r2SCAN gives the (11-20) surface of SrGa2Si2 [P-3m1] (8.4 Å film) an E<sub>surf</sub> of 0.69 J m-2.